Simulation summary

| Compound | Symmetry | Case | Method | Remark | Result | observed |
|---|---|---|---|---|---|---|
| As2 Pb1 Se2 Te2 | R3̄m | - | DFT-LDA | - | elastic constant C44 29.97 GPa; Poisson's ratio (Hill average) 0.238 | - |
| Re3Mn3In2C2 | P-4m2 | -4.5% biaxial strain in the (001) plane, other dimensions held | DFT (PBEsol) | not the ground state | net moment 0.5 μB per atom | - |
| Fe1 Ni9 Pt2 | P4/mmm | +3% biaxial strain in the (110) plane | CHGNet 0.3.0 (machine-learned potential) | - | volume 12 Å³ per atom | - |
| 15R-SiC | - | +2.4% biaxial strain in the (0001) plane | DFT (PBE) | - | calculated band gap 1.8 eV | unstrained SiC (15R, R3m): band gap = 3.0 eV (indirect) |
| Cd2ZnS2Se | Imm2 | - | PBE+D3(BJ) | - | calculated band gap 1.1 eV | - |
| C4 Si2 Ta1 Ti1 | P3m1 | -0.8% biaxial strain in the (11-20) plane | BLYP | - | density of states within about 0.2 eV of the Fermi level 0.290 states/eV per atom | - |
| Ir1 Ni6 Ru1 Si8 | Pm | - | DFT (PBE) | - | calculated band gap 0.0 eV | - |
| Ge2 W1 | I4/mmm | at 3 GPa | DFT (PBEsol) | without LO-TO splitting | top optical phonon 279 cm⁻¹ | - |